Computed values

Ni2ReSn [Fm-3m] by PBEsol -> density 12.87 g/cm^3, mean nearest-neighbour distance 2.606 angstrom, lattice parameter a 6.017 angstrom, average Re-site bond length (8 nearest neighbors) 2.606 angstrom
V2Te3 [R-3] by PET-OMat-S (machine-learned potential) -> E_f -0.31 eV per atom
Pb2TeSeO6 [Pm], -3% uniaxial strain along [010] by PBEsol -> lattice parameter a 4.478 angstrom, b lattice parameter 5.503 angstrom, unit-cell edge length c 6.708 angstrom, density 7.450 g/cm^3, mean nearest-neighbour distance 1.942 angstrom, min. O–1NN distance 1.705 angstrom
orthorhombic BaPbPI [Pmm2] by PBE -> lowest q = 0 optical phonon frequency ν_opt (minus sign if imaginary) -27.23 cm-1
tetragonal NiPtAg2Cu4 [P4/mmm], biaxial ε∥ = +2.4%, (001) plane by PBEsol -> lattice parameter a 4.367 angstrom, unit-cell edge length c 11.04 angstrom, density 11.41 g/cm^3, mean nearest-neighbour distance 2.567 angstrom, min. Pt–1NN distance 2.597 angstrom, longest Pt–neighbour distance in the first coordination sphere 3.088 angstrom
orthorhombic TaNb3Bi4 [Pmm2], under uniaxial strain of +2% in the [001] direction, other dimensions fixed by PBE -> mean nearest-neighbour distance 2.905 angstrom, min. Bi–1NN distance 2.902 angstrom, longest Bi–neighbour distance in the first coordination sphere 2.913 angstrom
trigonal GeBiGa3Te7 [P3m1], (0001) plane strained biaxially by +1.5%, remaining dimensions unchanged by rVV10 (remark: doubtful: the average over energy may be far from the value at the Fermi level itself, and can even change the other way) -> DOS within ~0.4 eV of EF 0.478 states/eV per atom
InGa2Al3N6 [Cm], +3% uniaxial strain along [100] by MACE-MPA-0 (machine-learned potential) -> volume per atom 11.9 Å³/atom
orthorhombic Si3GeSn2 [Imm2] by PBE+D3(BJ) -> E_f 0.14 eV per atom
orthorhombic AuCuCd2Pb2 [F222], ε_[001] = +1.5%, uniaxial by PBE -> longest Pb–neighbour distance in the first coordination sphere 3.867 angstrom
monoclinic SnSiO4 [Pc] by r²SCAN -> calculated energy gap 3.81 eV
rhombohedral HgSiSb2 [R3m], at 1.5 GPa by PBE -> lattice parameter a 4.457 angstrom, unit-cell edge length c 21.76 angstrom, density 6.286 g/cm^3, mean nearest-neighbour distance 2.647 angstrom, min. Sb–1NN distance 2.558 angstrom, longest Sb–neighbour distance in the first coordination sphere 2.831 angstrom
monoclinic Cs2PdI2F4 [C2/m], ε_[010] = +1%, uniaxial by PBE (remark: doubtful) -> harmonic mean of the directional hole effective masses 0.220 m_e
VSi [Amm2], +1% uniaxial strain along [001], other dimensions held by MACE-MPA-0 (machine-learned potential) (remark: doubtful: it relaxed to a cell whose proportions differ from the given one's by over 8%) -> E(ε) − E(0) 0.757 meV atom⁻¹, axial stress under uniaxial loading (tensile positive) 1.828 GPa
monoclinic NiPS3 [C2/m], (001) plane strained biaxially by +3%, remaining dimensions unchanged by PET-OMat-S+D3(BJ) (machine-learned potential) -> E(ε) − E(0) 16.03 meV atom⁻¹, ⟨σ∥⟩ (tension positive) 4.666 GPa
rhombohedral In2AlGaO6 [R3], at 6 GPa by PBEsol -> harmonic mean of the directional hole effective masses 1.652 m_e